Computed values

When K₂Na₂Sm₄Nb₂O₁₃ [C2/c] is calculated with DFT (r2SCAN), the K 3p orbital occupancy per atom is 6.0, the VBM-referenced center of mass of the occupied K 3p partial DOS is -12.43 eV, the Sm 5d orbital occupancy per atom is 1.2, the VBM-referenced center of mass of the occupied Sm 5d partial DOS is -2.10 eV, the Nb 4d orbital occupancy per atom is 2.6 and the VBM-referenced center of mass of the occupied Nb 4d partial DOS is -3.36 eV.
When Ba₅Pd₆ [Cmmm] is calculated with DFT (r2SCAN), the average net Bader charge per Ba atom is 1.17 e and the average net Bader charge per Pd atom is -0.98 e.
When Li₄CoAlO₆ [C2] is calculated with hybrid DFT (HSE06), the calculated electronic band gap is 2.12 eV.
When Sr₄MgIn₂ [R-3m] is calculated with DFT (r2SCAN), the average Bader volume of Sr is 25.6 Å³, the average Bader volume of Mg is 32.4 Å³ and the average Bader volume of In is 66.3 Å³.
When CaHfRh₄Si₄ [P4/mmm] is calculated with DFT (r2SCAN), the magnitude of CQ(Hf) is 531 MHz, the maximum hafnium nuclear quadrupole resonance (NQR) frequency is 114 MHz, the Vzz at the Rh nucleus is 0.56 ×10²¹ V/m² and the Rh quadrupolar asymmetry parameter ηQ is 0.25.
When La3Ga2AlO9 [P-3m1] is calculated with DFT (r2SCAN), the m*_DOS (electrons) is 0.97 m0, the NC (300 K) is 2.4e+19 cm^-3, the spacing of the two lowest CBs is 0.00 eV, the valence-band hole effective mass is 1.7 m0, the density of states effective mass of holes is 7.6 m0 and the effective valence band density of states (300 K) is 5.3e+20 cm^-3.
We ran DFT (r2SCAN) on Ti₂RhPd [I4/mmm] and found that its unscreened intraband plasma energy is 4.54 eV, its minimum Drude plasma frequency over polarization directions is 3.68 eV, its lowest-energy plasmon is 11.08 eV, its localized surface plasmon resonance quality factor −ε1/ε2 at 633 nm is 0.24, its absorptance averaged over the solar spectrum in the opaque limit is 39 % and its visible light transmittance of a 10 nm film is 28 %.
We ran r2SCAN+rVV10 on K₆CdBr₈ [Fm-3m] and found that its average net Bader charge per K atom is 0.84 e, its average net Bader charge per Cd atom is 1.10 e and its average net Bader charge per Br atom is -0.77 e.
When Ba₂Sr₃Al₆ [P-6m2] is calculated with DFT (r2SCAN), the shear modulus is 18.6 GPa, the Young modulus is 47.0 GPa, the Poisson's ratio (μ) is 0.27, the ρ_calc is 3.48 g/cm³, the bulk modulus B is 33.3 GPa and the elastic anisotropy (universal index) is 0.06.
We ran r2SCAN+rVV10 on CsK2PuI6 [R3] and found that its spacing between the uppermost valence band and the next one of like spin is 0.18 eV and its energy distance to the opposite-spin VBM is 1.03 eV.
When LaAg2Cl5 [C2/c] is calculated with r2SCAN+rVV10, the Vzz at the Ag nucleus is -3.18 ×10²¹ V/m², the Ag quadrupolar asymmetry parameter ηQ is 0.45, the Vzz at the La nucleus is 6.23 ×10²¹ V/m², the La quadrupolar asymmetry parameter ηQ is 0.83, the magnitude of CQ(La) is 31.0 MHz and the maximum lanthanum nuclear quadrupole resonance (NQR) frequency is 6.16 MHz.
We ran DFT (r2SCAN) on YScGa₂ [Amm2] and found that its ε″ (interband, 3 eV) is 10 and its ε″ (interband, 5 eV) is 10.
We ran DFT (r2SCAN) on CaTiGe₂O₇ [C2] and found that its energy offset between the first and second valence bands is 0.25 eV.
When Sc₃C [R-3m] is calculated with DFT (r2SCAN), the ΔEf is -0.36 eV/atom.
When SrO₃ [Aea2] is calculated with DFT (r2SCAN), the O 2p orbital occupancy per atom is 4.3 and the VBM-referenced center of mass of the occupied O 2p partial DOS is -4.01 eV.
We ran DFT (r2SCAN) on HfGeSi [Cmcm] and found that its unscreened intraband plasma energy is 4.03 eV, its minimum Drude plasma frequency over polarization directions is 2.50 eV, its lowest-energy plasmon is 18.83 eV, its absorptance averaged over the solar spectrum in the opaque limit is 46 %, its visible light transmittance of a 10 nm film is 20 % and its spectral width of the indefinite-permittivity range is 0.00 eV.
We ran DFT (r2SCAN) on KAg₂AlF₆ [R-3] and found that its ΔEf is -2.64 eV/atom.
When FrRa2Ni2F9 [R3m] is calculated with r2SCAN+U, the m*_DOS (electrons) is 14 m0, the NC (300 K) is 1.3e+21 cm^-3, the energy separation to the next conduction band of the same spin is 0.04 eV, the energy of the opposite-spin conduction band minimum above the CBM is 0.02 eV, the valence-band hole effective mass is 7.3 m0 and the density of states effective mass of holes is 6.0 m0.
When TiNi₁₅Zn₄ [P4/mmm] is calculated with DFT (r2SCAN), the Vzz at the Ti nucleus is 0.07 ×10²¹ V/m², the Ti quadrupolar asymmetry parameter ηQ is 0.00, the magnitude of CQ(Ti) is 0.389 MHz and the maximum titanium nuclear quadrupole resonance (NQR) frequency is 0.083 MHz.
When CdSbAt [P2₁/m] is calculated with r2SCAN+rVV10, the energy above the convex hull is 38 meV atom⁻¹, the ρ_calc is 6.30 g/cm³ and the ΔEf with SOC is -0.209 eV/atom.
We ran DFT (r2SCAN) on CaPt₂Si [Pnma] and found that its ΔEf is -1.03 eV/atom.
We ran DFT (r2SCAN) on ThAgAsO [P4/nmm] and found that its ΔEf is -2.05 eV/atom.
We ran r2SCAN+U+rVV10 on CuAu₂F₈ [P-1] and found that its Cu 3d orbital occupancy per atom is 9.1, its VBM-referenced center of mass of the occupied Cu 3d partial DOS is -3.35 eV, its Au 5d orbital occupancy per atom is 8.6, its VBM-referenced center of mass of the occupied Au 5d partial DOS is -2.81 eV, its F 2p orbital occupancy per atom is 5.6 and its VBM-referenced center of mass of the occupied F 2p partial DOS is -3.32 eV.
When CdS₂O₇ [P2₁/c] is calculated with DFT (r2SCAN), the atomic volume is 14.0 Å³/atom.
We ran DFT (r2SCAN) on LaY₂In [Immm] and found that its Vzz at the In nucleus is -0.86 ×10²¹ V/m², its In quadrupolar asymmetry parameter ηQ is 0.76, its magnitude of CQ(In) is 16.0 MHz and its maximum indium nuclear quadrupole resonance (NQR) frequency is 2.54 MHz.
When Zr₅NbRh₄ [P4/mmm] is calculated with DFT (r2SCAN), the ε″ (interband, 0.5 eV) is 90, the ε″ (interband, 0.75 eV) is 63, the ε″ (interband, 1 eV) is 42, the ε″ (interband, 1.25 eV) is 31, the ε″ (interband, 1.5 eV) is 26 and the ε″ (interband, 2 eV) is 16.
When Tl₃Sr₂PaTe₆ [C2/m] is calculated with r2SCAN+rVV10, the Tl 6s orbital occupancy per atom is 1.9, the VBM-referenced center of mass of the occupied Tl 6s partial DOS is -4.63 eV, the Tl 6p orbital occupancy per atom is 1.1, the Pa 6d orbital occupancy per atom is 2.9, the Pa 5f orbital occupancy per atom is 1.7 and the VBM-referenced center of mass of the occupied Pa 5f partial DOS is -1.03 eV.
When ScIn [P4/mmm] is calculated with DFT (r2SCAN), the 450 nm reflectance is 50 %, the 550 nm reflectance is 48 %, the 633 nm reflectance is 45 % and the 650 nm reflectance is 45 %.
We ran DFT (r2SCAN) on Hf2Nb3Ge4 [P21/c] and found that its Vzz at the Hf nucleus is 8.40 ×10²¹ V/m², its Hf quadrupolar asymmetry parameter ηQ is 0.33, its magnitude of CQ(Hf) is 685 MHz and its maximum hafnium nuclear quadrupole resonance (NQR) frequency is 145 MHz.
When CaPaBr₆ [C2/m] is calculated with r2SCAN+rVV10, the effective valence band density of states (300 K) is 2.5e+21 cm^-3, the spacing between the uppermost valence band and the next one of like spin is 2.11 eV and the energy distance to the opposite-spin VBM is 2.14 eV.
We ran r2SCAN shifted to the HSE06 gap on LaAsO4 [I41/a] and found that its photon energy at which the direct absorption coefficient reaches 1 μm⁻¹ is 6.32 eV, its calculated onset energy in excess of the band gap Eg is 0.04 eV, its photon energy at which the direct absorption coefficient reaches 10 μm⁻¹ is 6.87 eV, its direct-transition absorption coefficient α(589 nm) is 0.00 per μm and its ideal solar cell efficiency η (thickness L = 0.5 μm, direct absorption) is 0.0 %.
When C₁₁H₈FN₃O [Pc] is calculated with r2SCAN+rVV10 shifted to the HSE06 gap, the refractive index n (λ → ∞) is 1.84, the electronic dielectric constant is 3.38, the n at 589 nm is 1.91, the birefringence in the long-wavelength limit is 0.389, the birefringence value (Δn) at λ = 589 nm is 0.462 and the Abbe number is 13.